DFT results

amorphous gallium zinc oxide with an atomic Ga:Zn ratio of 5:1, O atom (bonded to 2 Ga and 1 Zn; 3.14 Å from the defect) at an O vacancy holding one H (charge +1; as H on metal; the missing O was bonded to 3 Ga; nearest metals Ga at 1.8 Å, Ga at 1.8 Å, Ga at 2.0 Å, Zn at 2.9 Å and Ga at 3.0 Å) by r2SCAN (remark: not checked against measurements; a learned potential made the glass; without the cell's charged background, about 0.2 eV higher per unit of positive charge; with the core hole its sign may differ) => initial-state contribution to the O 1s binding energy shift from the average over O atoms in the defect-free film 0.38 eV, initial-state chemical shift of the O 1s XPS binding energy from the same atom's defect-free value 0.02 eV
gas-phase dissociation Ti(NH2)2(NMe2)2⁺ → Ti(NH2)2(NMe2) + NMe2⁺ (rearranged) by ωB97M-V//ωB97X-D3(BJ) (remark: not checked against measurements) => dissociation energy at 0 K 1.86 eV
monoclinic Ga<sub>2</sub>O<sub>3</sub>, In replacing Ga paired with Ca replacing Ga (In<sub>Ga</sub>–Ca<sub>Ga</sub>), charge 0, spin 1/2, on the Ga site with 6 O at a mean 2.00 Å and the Ga site with 6 O at a mean 2.00 Å, about C1 symmetry, nucleus: O with 2 Ga at 1.90 to 2.06 Å and 1 Ca at 2.32 Å, with the most spin by r2SCAN on HSE06 geometries => e²qQ/h for ¹⁷O -11.3 MHz, Voronoi spin population of the atom 0.712 electrons
α-cristobalite SiO2(101) with 4.9 single silanols per nm², band of the bend of OH bonded to Si (mixed with the Si-O stretch of OH bonded to Si; motion of the slab's own bonds; the higher in wavenumber of 2 such; one mode per cell) at the reacting site before the step O-MoOCl3* + NH3 → O-MoOCl2(NH2)* + HCl (earlier: MoOCl4 binds at O-H and loses Cl as HCl), 1.6 nm² cell by r2SCAN+rVV10 => proportion of the band due to the named motion 40 %
SiCl<sub>3</sub>OC(CH<sub>3</sub>)(CHC(CH<sub>3</sub>)(O))(a) → SiCl<sub>2</sub>OC(CH<sub>3</sub>)(CHC(CH<sub>3</sub>)(O))(a) + Cl(a) over NiSi(010) (Ni/Si-terminated, axes b < a < c) by harmonic transition-state theory on optB88-vdW//rev-vdW-DF2 (remark: the same calculation in rev-vdW-DF2 missed its lab check on barriers) => log10 of the backward rate constant in site⁻¹ s⁻¹ at 300 °C and unit coverages -2.9, log10 of the reactive uptake coefficient per gas-surface collision at T = 300 °C 0.0
clean Ir(111) surface, band of the symmetric C-H stretch of CH3 bonded to N (5 modes per cell) at the reacting site after the step Hf(NMe2)4 → Hf(NMe2)3* + NMe2*, supercell cross-section 1.0 nm² by PBEsol (remark: not checked against measurements; the product may have lower forms) => IR band intensity per simulation cell (electric field along the surface normal) 78 km/mol
(10-10) face of AlN whose topmost Al atoms each carry one NH<sub>2</sub> and whose topmost N atoms each carry one H, band of the N-H stretch of NH bonded to three Al (one mode per cell) at the reacting site before the step N-H* + N-Hf(NH2)3* → (N)2Hf(NH2)2* + NH3 (earlier: HfCl4 binds at N-H and loses Cl as HCl, then NH3 replaces the grafted group's Cl with NH2, releasing HCl (three times)), supercell cross-section 0.9 nm² by r2SCAN+rVV10 => ν̃_harm 3407 1/cm, ν<sub>anh</sub> (Morse estimate) 3247 1/cm, harmonic freq. (deuterated, H → D) 2487 1/cm
solid Bi(C5H9O)3 (C5H9O has SMILES CC(C)=CC[O-]), molecules joined by long bonds, space group P21/c, 4 formula units per primitive cell by r2SCAN+rVV10//rev-vdW-DF2 (remark: the same calculation in rev-vdW-DF2 missed its lab check on differences between like compounds; the crystal's bond lengths may be wrong, to judge by measurements) => static-lattice sublimation energy 193.3 kJ mol⁻¹, estimated sublimation enthalpy ΔH<sub>sub</sub> at 298 K (static ΔE<sub>sub</sub> − 2RT) 188.3 kJ mol⁻¹
a shorted capacitor of polar (Pca21) Hf0.5Zr0.5O2 (001) between Ti-ended TiN(111) electrodes, 8 cation planes thick, ordered alloy, rock-salt TiN strained to fit the film, abrupt single-domain model, polarization counted from cubic fluorite, with 1/6 O added for each outermost cation at its top interface, at the top electrode by PBEsol with a finer k-mesh on r2SCAN+rVV10 geometries (remark: the same calculation in r2SCAN+rVV10 missed its lab check; sensitive to spin; includes any change in the interface's bonding) => electron barrier with polarization pointing away from the electrode minus that with it pointing toward the electrode 0.11 eV
amorphous gallium zinc oxide with an atomic Ga:Zn ratio of 1:1, O atom (bonded to 1 Ga and 2 Zn; to 1 Ga and 3 Zn without the defect; 3.14 Å from the defect) at an O vacancy (charge 0; the missing O was bonded to 1 Ga and 3 Zn; nearest metals Zn at 1.4 Å, Zn at 1.8 Å, Zn at 2.1 Å, Ga at 2.2 Å and Ga at 3.5 Å) by r2SCAN (remark: such values missed their lab check; a learned potential made the glass) => nuclear quadrupole coupling constant C_Q of ¹⁷O 3.93 MHz, asymmetry parameter η of the electric field gradient tensor 0.75
amorphous indium zinc oxide with an atomic In:Zn ratio of 1:3, Zn atom (bonded to 4 O and 1 H; to 5 O without the defect; 2.13 Å from the defect) at interstitial H (charge -1; as H on metal; nearest metals Zn at 1.5 Å, Zn at 1.8 Å, Zn at 2.1 Å, Zn at 2.7 Å and Zn at 3.1 Å) by HSE06 on r2SCAN geometries (remark: such values missed their lab check; a learned potential made the glass; usually not the lowest form at this charge; the sign means little, as η is near 1) => C_Q (e²qQ/h) of ⁶⁷Zn 25.0 MHz
adsorbed HF on Si-terminated Mo<sub>3</sub>Si(110) carrying 17.7 pre-adsorbed F per nm², cell cross-section 1.35 nm^2 by optB88-vdW//rev-vdW-DF2 (remark: the same calculation in rev-vdW-DF2 missed its lab check on clean surfaces; the surface itself rearranges) => adsorption energy (negative values indicate binding) -0.21 eV, adsorption energy penalty vs. the clean surface (positive = weaker binding) 0.04 eV